First-principles data

VCaKO4 [Cc, No. 9], element: K
functional: the filling of voids (r2SCAN)
number of K atoms inserted per formula unit: 1